First-principles data

Task: estimate the r2SCAN+rVV10 result for the reaction Si(NCO)4 → SiC4N4O4(CH3)* (in which the surface's Si-C bond parts, with what it took from the surface in brackets) on methyl-terminated amorphous SiO2 with residual OH (2.8 Si-CH3 and 1.4 OH per nm²), a model of SiOCH (1.45 nm² cell) (remark: one patch of a glass that a learned potential made; the slab may have a lower form).
Answer: d_TS(N–Si) of the bond formed in the reaction 1.98 Å, C-C separation at the saddle point (bond formed in the reaction) 1.97 Å, d_TS(Si–C) of the bond cleaved in the reaction 2.07 Å and lower bound on the magnitude of the imaginary vibrational frequency at the transition state 483 cm^-1